DFT results

Calculations on the recoil ejection of Si from the surface of initially bare β-Si3N4(10-10), then modified (2 N replaced by 3 O: 3.0 per nm²) (kick along the outward normal to the Si atom, which has 2 Si-N and 2 Si-O bonds to the surface and lies 0.88 Å below the highest atom, 1.32 nm² cell at 0 K, one trajectory after a recoil of 21.42 eV) with r2SCAN molecular dynamics yield a local moment μ_Si (within atomic spheres, t = 41.48 fs) of 0.26 Bohr magnetons, a local moment μ_Si (within atomic spheres, t = 52.23 fs) of 0.35 Bohr magnetons, a local moment μ_Si (within atomic spheres, t = 64.78 fs) of 0.41 Bohr magnetons, a local moment μ_Si (within atomic spheres, t = 81.27 fs) of 0.47 Bohr magnetons and a local moment μ_Si (within atomic spheres, t = 99.15 fs) of 0.52 Bohr magnetons.